According to r²SCAN, the Cu adatom on Al-terminated θ-CuAl2(110) (top atoms shifted to the lowest form found in the cut's own cell) (remark: not checked against measurements) has an effective formation energy (against the bulk, stoichiometric crystal at 300 °C) of 0.48 eV.